Formula & System & Theory & Remark & Molecular ΔE$_{ads}$ (negative for binding) [eV] \\
\hline
amorphous HfO$_{2}$ with 6.7 OH/nm² & H2O adsorbed on a full inhibitor layer of HCOOH (bound by HCOOH + OH* → CHO2* + H2O; 6.7 per nm²), in-plane cell area 1.19 nm² & ωB97M-V//r²SCAN+rVV10 & r2SCAN+rVV10 missed its lab check on layers' densities and losses; one patch of a glass that a learned potential made & -0.73 \\
W(110) (clean surface) & H2O adsorbed on a full inhibitor layer of butanoic acid (bound by nPrCOOH → C4H7O* + O* + ½ H2; 4.0 per nm²), in-plane cell area 1.48 nm² & optB88-vdW//r²SCAN+rVV10 & r2SCAN+rVV10 missed its lab check on layers' densities and losses & -0.45 \\
bare Ru(0001) & bis(ethylcyclopentadienyl)ruthenium adsorbed on a full inhibitor layer of (3-aminopropyl)triethoxysilane (bound by APTES → SiC9H22NO3* + ½ H2; 1.3 per nm²), 1.57 nm² cell & optB88-vdW//r²SCAN+rVV10 & not checked against measurements & -1.17 \\
amorphous SiO2 with 4.1 OH per nm² & Mo(CO)6 adsorbed on a full inhibitor layer of octylphosphonic acid (bound by OctPO3H2 + OH* → PC8H18O3* + H2O; 4.1 per nm²), 1.45 nm² cell & rev-vdW-DF2//r²SCAN+rVV10 & not checked against measurements; one patch of a glass that a learned potential made; the slab has a lower form & -0.42 \\
bare Cu(111) & bis(N,N'-diisopropylacetamidinato)cobalt adsorbed, 1.48 nm² cell & rev-vdW-DF2//r²SCAN+rVV10 & this method missed its lab check on desorption; a lower, reacted state exists; the adsorbed molecule has a nearly broken bond & -1.59 \\
a-Al$_{2}$O$_{3}$ with 7.2 F/nm² & tricarbonyl(2,3-dimethylbutadiene)ruthenium adsorbed, in-plane cell area 1.11 nm² & ωB97M-V//r²SCAN+rVV10 & not checked against measurements; one patch of a glass that a learned potential made; the slab has a lower form & -1.17 \\
bare TiN(100) surface & MoO2Cl2 adsorbed on a full inhibitor layer of butanoic acid (bound by nPrCOOH → C4H7O2* + ½ H2; 5.6 per nm²), less one molecule per cell,, in-plane cell area 1.78 nm² & optB88-vdW//r²SCAN+rVV10 & not checked against measurements; it binds more strongly between the inhibitors; the adsorbed precursor is ionized, so this holds only at about one per cell & -0.82 \\
amorphous Si3N4 with 4.3 NH2 and 4.3 NH per nm² & tricarbonyl(trimethylenemethane)ruthenium adsorbed on a full inhibitor layer of 1,2-ethanedithiol (bound by ethanedithiol + NH2* → C2H5S2* + NH3; 3.4 per nm²), 1.16 nm² cell & ωB97M-V//r²SCAN+rVV10 & not checked against measurements; one patch of a glass that a learned potential made; the reference layer relaxed to a lower form; the slab has a lower form & -0.61 \\